Calculated properties

Compound & Method & Remark & d_min(adatom–Au) at the lowest-energy adsorption site [angstrom] & Height above the topmost atom of the clean surface at the most stable adsorption site [angstrom] & Bader charge at the lowest-energy site [e] & Absolute value of the Hirshfeld-projected spin moment on the adatom, most stable site [Bohr magnetons] \\
\hline
a single Ir adatom on Au(100) & r2SCAN+rVV10 & the adatom is metastable, as it's lower once it enters or rearranges the surface; functionals disagree on its spin & 2.59 & 1.29 & 0.02 & 1.29 \\